Computed values

## Be₁₆S₈Se₇Te (I4̄2m, #121)
r²SCANh results
calculated band gap with SOC: 3.13 eV
mass density: 3.50 g/cc
energy above the lowest-energy combination of other phases: 33 meV per atom